crystal	system	method	remark	ΔETS relative to the clean surface (gas-phase reference for both) [eV]
dissociation of adsorbed SiH(CH3)3 into Si(CH3)3* and H* on Ir(111) bearing 1.9 hexafluoroacetylacetonate per nm²	1.61 nm² cell, hfac: hexafluoroacetylacetonate	optB88-vdW//rev-vdW-DF2	the same calculation in rev-vdW-DF2 missed its lab check on clean surfaces' barriers; the clean surface's value is doubtful; the clean surface's cell may differ in width	-0.28
reaction Ru(acac)2(CO)2* → Ru(CH3C(O)CC(CH3)O)(acac)(CO)2* + H* on Al-terminated RuAl(100) precovered with 14.9 Al per nm²	1.61 nm² cell, acac: acetylacetonate	r²SCAN+rVV10//rev-vdW-DF2	the same calculation in rev-vdW-DF2 missed its lab check on clean surfaces' barriers; the layer is metastable; the clean surface was searched harder than the layer; it binds differently on the clean surface	2.91
reaction Ni(iPr-amd)2* → Ni(CH3CH(CH3)NC(CH2)NCH(CH3)CH3)(iPr-amd)* + H* on Ni/Si-terminated NiSi(111) precovered with 3.9 Cl per nm²	1.54 nm² cell, iPr-amd: N,N'-diisopropylacetamidinate	RPBE//rev-vdW-DF2	the saddle has no imaginary mode on a rigid slab; the surface itself rearranges; the layer rearranges into a higher form than its reference, and a lower one may exist; the search may have missed a lower arrangement of the layer; the clean surface was searched harder than the layer; it binds differently on the clean surface	2.35
reaction Rh(C2H4)2(acac)* → Rh(C2H4)(acac)* + C2H4* on Rh(211) precovered with 11.2 B per nm²	1.78 nm² cell, acac: acetylacetonate	rev-vdW-DF2	this method missed its lab check on clean surfaces' barriers; DFT didn't follow the whole path; it binds differently on the clean surface	-0.20
reaction Ru(CH2CHCHCH2)(PhEt)* + O* → Ru(PhEt)* + CH2CHCHCH2O* on Ru(10-15) precovered with 5.9 O per nm²	1.69 nm² cell, PhEt: ethylbenzene	RPBE//rev-vdW-DF2	the layer rearranges into a higher form than its reference, and a lower one may exist; the search may have missed a lower arrangement of the layer; only an estimate, as no saddle converged; the clean surface's cell may differ in width; the clean surface's value is doubtful	1.87
dissociation of adsorbed SiHCl3 into SiHCl2* and Cl* on Si-terminated MoSi2(112) (tetragonal phase) bearing 4.0 PF3 per nm²	surface cell area 1.24 nm²	optB88-vdW//rev-vdW-DF2	the same calculation in rev-vdW-DF2 missed its lab check on clean surfaces' barriers; the layer has a lower arrangement that the search missed; the search may have missed a lower arrangement of the layer; only an estimate, as no saddle converged; it binds differently on the clean surface	-0.11
bond cleavage in Ti(CH3)Cl3* giving Ti(CH2)Cl3* + H* on Si-terminated C54-TiSi2(111) after preadsorption of 17.6 Ti atoms nm⁻²	surface cell area 1.36 nm²	optB88-vdW//rev-vdW-DF2	the same calculation in rev-vdW-DF2 missed its lab check on clean surfaces' barriers; the program warned about an electronic state; the clean surface was searched harder than the layer; the clean surface's value is doubtful	-5.00
decomposition of CH3OH* to CH3O* + H* over Mo(321) in the presence of coadsorbed cyclopentadienyl (Cp) at 2.4 nm⁻²	surface cell area 1.67 nm²	r²SCAN+rVV10//rev-vdW-DF2	the same calculation in rev-vdW-DF2 missed its lab check on clean surfaces' barriers; the layer has a lower arrangement that the search missed; the clean surface's cell may differ in width	0.35
the reaction Al(CH3)2Cl* → Al(CH3)Cl* + CH3* on Al/Ni-terminated NiAl(110) precovered with 1.2 iPr-dad per nm²	1.64 nm² cell, iPr-dad: 1,4-diisopropyl-1,4-diazabutadiene	RPBE//rev-vdW-DF2	the clean surface's cell may differ in width	0.55
AlI3* dissociating to AlI2* + I* on Al/Sc-terminated Al3Sc(111) at 2.5 acac/nm²	2.03 nm² cell, acac: acetylacetonate	optB88-vdW//rev-vdW-DF2	the same calculation in rev-vdW-DF2 missed its lab check on clean surfaces' barriers; the layer rearranges into a higher form than its reference, and a lower one may exist; the clean surface's cell may differ in width	0.73
the reaction Ti(CH3)Cl3* → Ti(CH3)Cl2* + Cl* on Al-terminated Al3Ti(110) precovered with 3.6 CH3CH(CH2)CH3 per nm²	1.4 nm² cell	optB88-vdW//rev-vdW-DF2	the same calculation in rev-vdW-DF2 missed its lab check on clean surfaces' barriers; the barrier may be too high, as the path starts above the reactants' lowest state; the clean surface was searched harder than the layer; DFT didn't follow the whole path; it binds differently on the clean surface	2.01
reaction Co(iPr-amd)2* → Co(CH3CH(CH3)NC(CH2)NCH(CH3)CH3)(iPr-amd)* + H* on Si-terminated CoSi2(111) precovered with 6.1 H per nm²	1.49 nm² cell, iPr-amd: N,N'-diisopropylacetamidinate	RPBE//rev-vdW-DF2	the clean surface was searched harder than the layer; may be bound too weakly, as this method favours another spin	0.73
dissociation of adsorbed SiH3N(CH3)2 into SiH2N(CH3)2* and H* on the Ru/Si-terminated (110) surface of CsCl-type RuSi at a F precoverage of 12.3 nm⁻²	surface cell area 0.97 nm²	rev-vdW-DF2	this method missed its lab check on clean surfaces' barriers; the layer has a lower arrangement that the search missed; the surface itself rearranges; counts from the reactant's rearranged layer; may include a further rebuilding of the surface	1.00